Computed values

Compound  System  Theory  Remark  Result
beta-silicon nitride  germanium incorporated on the silicon sublattice, charge -1, spin 1/2, about Cs symmetry, nucleus: N with 2 Si at 1.70 Å and 1 Ge at 1.88 Å, 1.88 Å from the atom with the most spin  HSE06  this charge is never the stable one  isotropic ¹⁴N hyperfine coupling a 20.3 MHz; axial ¹⁴N hyperfine coupling b (A∥ = a + 2b) 1.35 MHz; quadrupole coupling eQVzz/h of ¹⁴N -2.51 MHz; field-gradient asymmetry η 0.38; net spin on the atom (in its Voronoi cell) 0.033 electrons; net s spin on the atom (in its PAW sphere) 0.006 electrons
wurtzite gallium nitride  titanium at an interstitial site, charge +2, spin 1, about C3v symmetry, nucleus: N with 4 Ga at 1.91 to 1.95 Å, 4.14 Å from the atom with the most spin, mean of 3 alike  PBEsol on HSE06 geometries  -  isotropic ¹⁴N hyperfine coupling a 2.36 MHz; axial ¹⁴N hyperfine coupling b (A∥ = a + 2b) 0.15 MHz; quadrupole coupling eQVzz/h of ¹⁴N 0.29 MHz; net spin on the atom (in its Voronoi cell) 0.007 electrons
sinoite (disilicon dinitride oxide)  fluorine incorporated on the oxygen sublattice complexed with the silicon vacancy, charge -2, spin 1/2, about C1 symmetry, nucleus: N with 2 Si at 1.62 to 1.63 Å, 3.0 Å from the atom with the most spin  DD-PBE0 on HSE06 geometries  -  isotropic ¹⁴N hyperfine coupling a 16.1 MHz; axial ¹⁴N hyperfine coupling b (A∥ = a + 2b) 2.60 MHz; quadrupole coupling eQVzz/h of ¹⁴N -1.14 MHz; net spin on the atom (in its Voronoi cell) 0.051 electrons
w-aluminum nitride  silicon incorporated on the nitrogen sublattice, charge 0, spin 1/2, about C1 symmetry, nucleus: N with 4 Al at 1.88 to 1.91 Å, 3.13 Å from the atom with the most spin, mean of 2 alike  PBEsol on HSE06 geometries  -  isotropic ¹⁴N hyperfine coupling a 11.1 MHz; axial ¹⁴N hyperfine coupling b (A∥ = a + 2b) 3.90 MHz; quadrupole coupling eQVzz/h of ¹⁴N 0.24 MHz; net spin on the atom (in its Voronoi cell) 0.077 electrons
zincblende boron nitride  boron self-interstitial, charge 0, spin 1/2, about C2v symmetry, nucleus: N with 3 B at 1.28 to 1.43 Å, with the most spin  HSE06  -  isotropic ¹⁴N hyperfine coupling a 20.0 MHz; axial ¹⁴N hyperfine coupling b (A∥ = a + 2b) 28.7 MHz; quadrupole coupling eQVzz/h of ¹⁴N -2.60 MHz; field-gradient asymmetry η 0.38; net spin on the atom (in its Voronoi cell) 0.472 electrons; net s spin on the atom (in its PAW sphere) 0.013 electrons